Simulation summary

hybrid DFT (HSE06) predicts that MgAg2SiS4 (space group #121) has a N_v*K* (electrons, HSE06) of 1, a HSE06 conduction-band effective mass in the light-mass direction of 0.26 m_e, a largest principal electron effective mass (HSE06) of 0.28 m_e, a smallest HSE06-calculated vertical energy difference between the electron band and the next band near the CB edge of 1.26 eV, an assured electron Fermi-surface complexity factor N_v*K* at the HSE06 level of 1 and an assured conduction-band density of states effective mass at the HSE06 level of 0.26 m_e.
hybrid DFT (HSE06) gives In2PbS4 (space group #62) a N_v*K* (electrons, HSE06) of 2.9, a HSE06 conduction-band effective mass in the light-mass direction of 0.67 m_e, a largest principal electron effective mass (HSE06) of 1.09 m_e, a smallest HSE06-calculated vertical energy difference between the electron band and the next band near the CB edge of 0.00 eV, an assured electron Fermi-surface complexity factor N_v*K* at the HSE06 level of 2.9 and an assured conduction-band density of states effective mass at the HSE06 level of 1.72 m_e.
hybrid DFT (HSE06) gives GdHI2 (space group #194) (remark: without spin-orbit coupling) a N_v*K* (electrons, HSE06) of 7.2, a HSE06 conduction-band effective mass in the light-mass direction of 0.50 m_e, a largest principal electron effective mass (HSE06) of 1.65 m_e, a smallest HSE06-calculated vertical energy difference between the electron band and the next band near the CB edge of 0.00 eV, an assured electron Fermi-surface complexity factor N_v*K* at the HSE06 level of 4.6 and an assured conduction-band density of states effective mass at the HSE06 level of 2.50 m_e.
hybrid DFT (HSE06) predicts that ilmenite-type SnMgO3 (space group #148) has a N_v*K* (electrons, HSE06) of 1, a HSE06 conduction-band effective mass in the light-mass direction of 0.32 m_e, a largest principal electron effective mass (HSE06) of 0.34 m_e, an assured electron Fermi-surface complexity factor N_v*K* at the HSE06 level of 1, an assured conduction-band density of states effective mass at the HSE06 level of 0.32 m_e and a smallest HSE06 direct gap between the first and second conduction bands near the band edge (up to 5 eV) of 3.38 eV.
hybrid DFT (HSE06) gives Zn2GeS4 (space group #82) a N_v*K* (electrons, HSE06) of 0.9, a HSE06 conduction-band effective mass in the light-mass direction of 0.27 m_e, a largest principal electron effective mass (HSE06) of 0.31 m_e, a smallest HSE06-calculated vertical energy difference between the electron band and the next band near the CB edge of 0.78 eV, an assured electron Fermi-surface complexity factor N_v*K* at the HSE06 level of 0.9 and an assured conduction-band density of states effective mass at the HSE06 level of 0.26 m_e.
hybrid DFT (HSE06) predicts that ZnGaPS (space group R3m) has a N_v*K* (electrons, HSE06) of 3.2, a HSE06 conduction-band effective mass in the light-mass direction of 0.27 m_e, a largest principal electron effective mass (HSE06) of 0.44 m_e, a smallest HSE06-calculated vertical energy difference between the electron band and the next band near the CB edge of 0.23 eV, an assured electron Fermi-surface complexity factor N_v*K* at the HSE06 level of 1.9 and an assured conduction-band density of states effective mass at the HSE06 level of 0.46 m_e.
hybrid DFT (HSE06) predicts that In3GaN4 (space group Cm) has a N_v*K* (electrons, HSE06) of 0.9, a HSE06 conduction-band effective mass in the light-mass direction of 0.10 m_e, a largest principal electron effective mass (HSE06) of 0.11 m_e, an assured electron Fermi-surface complexity factor N_v*K* at the HSE06 level of 0.9, an assured conduction-band density of states effective mass at the HSE06 level of 0.10 m_e and a smallest HSE06 direct gap between the first and second conduction bands near the band edge (up to 5 eV) of 3.01 eV.
hybrid DFT (HSE06) gives ZnLaGeH (space group #156) a N_v*K* (electrons, HSE06) of 2.2, a HSE06 conduction-band effective mass in the light-mass direction of 0.12 m_e, a largest principal electron effective mass (HSE06) of 0.58 m_e, a smallest HSE06-calculated vertical energy difference between the electron band and the next band near the CB edge of 1.3 eV, an assured electron Fermi-surface complexity factor N_v*K* at the HSE06 level of 2.2 and an assured conduction-band density of states effective mass at the HSE06 level of 0.43 m_e.